Calculated properties

According to CCSD(T) with measured sublimation enthalpies, the reaction RuF5(g) + 5/2 H2(g) → Ru(s) + 5 HF(g) has a ΔH_298K for the reaction of -6.14 eV.
At the ωB97M-V with measured sublimation enthalpies level, the reaction Mo(CH2CHCH2)Cp(CO)2(g) + 6 O3(g) → Mo(s) + 10 CO2(g) + 5 H2(g) (remark: this method missed its lab check) shows a ΔH_298K for the reaction of -50.12 eV.